Simulation summary

Compound	Space group	Case	Functional	Valence band maximum below the vacuum level [eV]
SnSi₂	I4̄m2, #119	(100) surface plane, H-terminated 8.2 Å slab	PBE0@PBE	5.15
CdHgS2	-	(11-20) film, about 8 Å thick	GGA-PBEsol	5.92